Simulation summary

Formula; Case; Functional; Remark; Mean polar off-centring of barium along the a axis [Å]; Mean Ba polar displacement ⟨ub⟩ [Å]; Average c-axis polar displacement of barium atoms [Å]
rocksalt BaO with 1 Ba replaced by Mg in a supercell of 16 formula units; stress-free, space group R3m, pseudocubic axes a ≤ b ≤ c; DFT-LDA; "not checked against measurements; includes local shifts around the defects"; 0.059; 0.059; 0.059